DFT results

crystal; symmetry; functional; result; observed
Si; P21/m; r2SCAN; "theoretical derivative of the smallest direct gap with respect to ln V 1.38 eV; B 92.0 GPa"; Si (Fd-3m): bulk modulus = 99 GPa (experimental reference value)
KSeF6; R-3m; r2SCAN; "NN Se–F separation 1.83 Å; NN K–F separation 2.87 Å"; -